Simulation summary

Mo(110) with adsorbed BH2Cl / rev-vdW-DF2 / minimum adsorbate–surface B–Mo distance: 2.29 Å / minimum adsorbate–surface H–Mo distance: 1.96 Å / minimum adsorbate–surface Cl–Mo distance: 2.54 Å / B–H bond length in the adsorbate: 1.28 Å / B–Cl bond length in the adsorbate: 1.89 Å
BCl3 adsorbed on bare β-Mo2N(001), coverage 0.69 per nm², intact / vdW-DF2 (remark: the surface is metastable, as it has a lower form; at best metastable, as a reacted form is lower in r2SCAN+rVV10) / shortest B-Mo bond length between adsorbate and surface: 2.30 Å